Computed values

Pb4Cd2TeSSe4 [C2]
functional: M06-SX
calculated E_gap: 0.92 eV

AlInSe3 [R3m]
functional: PBEsol+D3(BJ)
calculated E_gap: 1.18 eV

FeRu3Al12 [Amm2], -1.5% isotropic strain within the (001) plane
functional: vdW-DF
calculated E_gap: 0.00 eV

GaAuTe2 [R-3m]
functional: PBEsol
calculated E_gap: 0.00 eV

NbZrSTe3 [P3m1], on the lattice of NbPtSTe3
functional: HSE06
calculated E_gap: 0.00 eV

CaMgPH [R-3m]
functional: DD-PBE0
calculated E_gap: 2.08 eV

ZrGeO4 [C2/m]
functional: SCAN
calculated E_gap: 4.29 eV

Sn2Ge3Te5 [Immm]
functional: HSE06
calculated E_gap: 0.32 eV

TiVCSi [P-3m1]
functional: HSE06
calculated E_gap: 0.00 eV

W6Si3C2N [P2], -0.5% isotropic strain within the (001) plane
functional: r2SCAN-L
calculated E_gap: 0.00 eV

BaAuAgGe2 [I-4m2]
functional: PBEsol
calculated E_gap: 0.00 eV

MgBe2Zn2S5 [R3m], (10-10) plane strained biaxially by -3%, remaining dimensions unchanged
functional: HSE06
calculated E_gap: 3.71 eV

Pd3Cu2AgIn2 [R3m]
functional: HSE06
calculated E_gap: 0.00 eV

Ru2V2CN3 [Cmmm], on the lattice of Ti2V2CN3
functional: MVS
calculated E_gap: 0.00 eV

AgZnVO4 [I-4]
functional: MS-B86bl
calculated E_gap: 2.33 eV

La2Rh2SiGeN2 [Imma], under 2.5 GPa pressure
functional: PBEsol+DMFT
calculated E_gap: 0.00 eV